Calculated properties

1. hexagonal In1 Se2 Ta1 (P6̄m2, #187): r2SCAN meta-GGA perceptual lightness L* 66, a* coordinate in CIELAB color space 1, yellowness (b*) -12, chroma (C*_ab) 12
2. tetragonal ordered Hf₀.₅Ti₀.₅CoIrZn (P4̄m2, #115): r2SCAN meta-GGA plasma frequency 2.70 eV, r.m.s. Fermi speed 3.47 ×10⁵ m/s, ρλ 25.6 ×10⁻¹⁶ Ω m², lowest plasma frequency ω_p 2.00 eV, largest principal plasma frequency 2.99 eV, ρλ product along the best axis 21.3 ×10⁻¹⁶ Ω m²
3. tetragonal Ge3 La1 Pt2 (I4/mmm, #139): r2SCAN meta-GGA unscreened free-electron (Drude) plasma energy 4.08 eV, smallest principal Drude plasma energy ħω_p 3.06 eV, lowest plasmon energy 14.50 eV, solar absorptance α_s (opaque) 46 %, luminous transmittance of a 10 nm thick film 31 %, hyperbolic window width 0.00 eV
4. La6In5Sn (Cmmm): r2SCAN meta-GGA perceptual lightness L* 81, a* coordinate in CIELAB color space 0.00, yellowness (b*) 2, chroma (C*_ab) 2
5. tetragonal Ca1 Ni2 Si2 (P4/nmm, #129): r2SCAN meta-GGA imaginary part of the interband dielectric function at 0.5 eV 86, imaginary part of the interband dielectric function at 0.75 eV 52, imaginary part of the interband dielectric function at 1 eV 36, imaginary part of the interband dielectric function at 1.25 eV 18, imaginary part of the interband dielectric function at 1.5 eV 14, imaginary part of the interband dielectric function at 2 eV 12
6. rhombohedral Na6 P4 Pb3 S16 (R3m, #160): HSE06 hybrid DFT calculated band-gap energy 3.28 eV; vs experiment: Na6 P4 Pb3 S16 (α, trigonal): band gap 2.7 eV (approximate)
7. orthorhombic Ca1 O2 Zn1 (Pna2₁, #33): r2SCAN shifted to the HSE06 gap optical absorption edge at 1 μm⁻¹ (direct transitions only) 3.90 eV, calculated offset of the absorption onset above the band gap 0.05 eV, optical absorption edge at 10 μm⁻¹ (direct transitions only) 4.66 eV, direct optical absorption coefficient α at λ = 589 nm 0.00 per μm, maximum theoretical PV efficiency for a 0.5-micrometer-thick absorber (direct absorption only) 0.1 %
8. Ni3Be2Si2 (R3m): r2SCAN meta-GGA Ni–Be nearest-neighbor distance 2.23 Å, Ni–Si nearest-neighbor distance 2.24 Å